formula & space group & system & theory & result \\
\hline
iron indium fluoride (FeInF6) & R-3 & at 600 K & r2SCAN+U & cubic anharmonic force as a percentage of the harmonic force at classical thermal displacements 29; percent of heat-carrying phonon scattering due to four-phonon processes 23; percentage contribution of tunneling to thermal conductivity 19 \\
In3O3N & R-3m & at 300 K & r²SCAN & cubic anharmonic force as a percentage of the harmonic force at classical thermal displacements 18; percent of heat-carrying phonon scattering due to four-phonon processes 6; percentage contribution of tunneling to thermal conductivity 2 \\
scheelite lithium lutetium fluoride & - & at 600 K & r²SCAN & cubic anharmonic force as a percentage of the harmonic force at classical thermal displacements 27; percent of heat-carrying phonon scattering due to four-phonon processes 12; percentage contribution of tunneling to thermal conductivity 22 \\
bismuth gallium aluminum selenide (BiGa2AlSe6) & C2/c & at 300 K & r2SCAN+rVV10 & cubic anharmonic force as a percentage of the harmonic force at classical thermal displacements 18; percent of heat-carrying phonon scattering due to four-phonon processes 17; percentage contribution of tunneling to thermal conductivity 9 \\
rubidium scandium oxide (RbScO2) & P63/mmc & at 600 K & r²SCAN & cubic anharmonic force as a percentage of the harmonic force at classical thermal displacements 21; percent of heat-carrying phonon scattering due to four-phonon processes 15; percentage contribution of tunneling to thermal conductivity 8 \\
Tl2Pt2O7 pyrochlore & - & at 600 K & r²SCAN & cubic anharmonic force as a percentage of the harmonic force at classical thermal displacements 17; percent of heat-carrying phonon scattering due to four-phonon processes 11; percentage contribution of tunneling to thermal conductivity 9 \\
monoclinic perovskite bismuth scandate & - & at 300 K & r²SCAN & cubic anharmonic force as a percentage of the harmonic force at classical thermal displacements 15; percent of heat-carrying phonon scattering due to four-phonon processes 17; percentage contribution of tunneling to thermal conductivity 19 \\
hexagonal lanthanum chloride & P63/m & at 300 K & r2SCAN+rVV10 & cubic anharmonic force as a percentage of the harmonic force at classical thermal displacements 17; percent of heat-carrying phonon scattering due to four-phonon processes 5; percentage contribution of tunneling to thermal conductivity 7 \\
GdYScSbO7 & Imma & at 300 K & r²SCAN & cubic anharmonic force as a percentage of the harmonic force at classical thermal displacements 13; percent of heat-carrying phonon scattering due to four-phonon processes 14; percentage contribution of tunneling to thermal conductivity 27 \\
LaYO2(O2) & Cm & at 600 K & r²SCAN & cubic anharmonic force as a percentage of the harmonic force at classical thermal displacements 25; percent of heat-carrying phonon scattering due to four-phonon processes 9; percentage contribution of tunneling to thermal conductivity 9 \\
barium magnesium bismuth antimonide (BaMg2BiSb) & P3m1 & at 300 K & r2SCAN+rVV10 & cubic anharmonic force as a percentage of the harmonic force at classical thermal displacements 20; percent of heat-carrying phonon scattering due to four-phonon processes 12; percentage contribution of tunneling to thermal conductivity 1 \\
Ti8CN7 & Fm-3m & at 600 K & r²SCAN & cubic anharmonic force as a percentage of the harmonic force at classical thermal displacements 18; percent of heat-carrying phonon scattering due to four-phonon processes 16 \\
magnesium tantalate (MgTa2O6) & Pbcn & at 300 K & r²SCAN & cubic anharmonic force as a percentage of the harmonic force at classical thermal displacements 14; percent of heat-carrying phonon scattering due to four-phonon processes 3; percentage contribution of tunneling to thermal conductivity 7 \\
AlPSe3S & P1 & at 600 K & r2SCAN+rVV10 & cubic anharmonic force as a percentage of the harmonic force at classical thermal displacements 23; percent of heat-carrying phonon scattering due to four-phonon processes 18; percentage contribution of tunneling to thermal conductivity 4 \\
Fe2TiO5 & C2/c & at 600 K & r2SCAN+U & cubic anharmonic force as a percentage of the harmonic force at classical thermal displacements 21; percent of heat-carrying phonon scattering due to four-phonon processes 16; percentage contribution of tunneling to thermal conductivity 36 \\
magnesium scandium chromium selenide (Mg2ScCr3Se8) & R-3m & at 600 K & r²SCAN & cubic anharmonic force as a percentage of the harmonic force at classical thermal displacements 25; percent of heat-carrying phonon scattering due to four-phonon processes 12; percentage contribution of tunneling to thermal conductivity 5 \\
bismuth manganese tin oxide (Bi2MnSnO6) & R3 & at 300 K & r2SCAN+U & cubic anharmonic force as a percentage of the harmonic force at classical thermal displacements 16; percent of heat-carrying phonon scattering due to four-phonon processes 12; percentage contribution of tunneling to thermal conductivity 16 \\
Ba2Cd(BO3)2 & C2/m & at 300 K & r²SCAN & cubic anharmonic force as a percentage of the harmonic force at classical thermal displacements 15; percent of heat-carrying phonon scattering due to four-phonon processes 10; percentage contribution of tunneling to thermal conductivity 11 \\
cobalt manganese titanium oxide (CoMn2TiO6) & R3 & at 600 K & r2SCAN+U & cubic anharmonic force as a percentage of the harmonic force at classical thermal displacements 22; percent of heat-carrying phonon scattering due to four-phonon processes 10; percentage contribution of tunneling to thermal conductivity 16 \\
half-Heusler HfIrSb & - & at 300 K & r²SCAN & cubic anharmonic force as a percentage of the harmonic force at classical thermal displacements 12; percent of heat-carrying phonon scattering due to four-phonon processes 7; percentage contribution of tunneling to thermal conductivity 0.00 \\
barium yttrium gold oxide (Ba2YAuO6) & Fm-3m & at 600 K & r²SCAN & cubic anharmonic force as a percentage of the harmonic force at classical thermal displacements 20; percent of heat-carrying phonon scattering due to four-phonon processes 32; percentage contribution of tunneling to thermal conductivity 16 \\
calcium indium antimonide (Ca5In2Sb6) & Pbam & at 300 K & r2SCAN+rVV10 & cubic anharmonic force as a percentage of the harmonic force at classical thermal displacements 21; percent of heat-carrying phonon scattering due to four-phonon processes 9; percentage contribution of tunneling to thermal conductivity 12 \\
magnesium sulfide (MgS) & R3m & at 300 K & r²SCAN & cubic anharmonic force as a percentage of the harmonic force at classical thermal displacements 20; percent of heat-carrying phonon scattering due to four-phonon processes 13; percentage contribution of tunneling to thermal conductivity 2 \\
Bi2Fe4O9 & Pbam & at 600 K & r2SCAN+U & cubic anharmonic force as a percentage of the harmonic force at classical thermal displacements 24; percent of heat-carrying phonon scattering due to four-phonon processes 23; percentage contribution of tunneling to thermal conductivity 32 \\